Calculated properties

| crystal | case | theory | Z*(La), mean [e] | Z*(Hf), mean [e] | Z*(Zr), mean [e] | Z*(O), mean [e] |
|---|---|---|---|---|---|---|
| monoclinic P21/c Hf0.5Zr0.5O2 with 6.25% cation-site La doping and 1.56% of O sites vacant for charge compensation | coherent with the (001) plane of the polar phase at 0% biaxial strain, in its own most stable orientation, one SQS supercell (Hf15Zr15La2O63) | r²SCAN+rVV10 | 4.32 | 5.16 | 5.23 | -2.61 |